First-principles data

Q: What does r²SCAN give for silver(I) phosphate (Ag3PO4) (R3c)?
A: The conduction-band effective mass parallel to the ab plane is 0.52 m_0 and the conduction-band effective mass along c is 0.63 m_0.

Q: What does r2SCAN+rVV10 give for Na2Al2Te3S (C2)?
A: The CB effective mass me* at 8° from the a* direction is 0.23 m_0, the electron effective mass me* at 8° from c is 0.31 m_0 and the electron effective mass along b is 0.43 m_0.

Q: What does r²SCAN give for SmTb2YN4 (P2/m)?
A: The electron effective mass along b is 0.17 m_0 and the me* perpendicular to that axis is 0.18 m_0.

Task: estimate the r²SCAN result for Cs2KIF8 (I-4m2).
Answer: conduction-band effective mass parallel to the ab plane 6.3 m_0 and conduction-band effective mass along c 6.4 m_0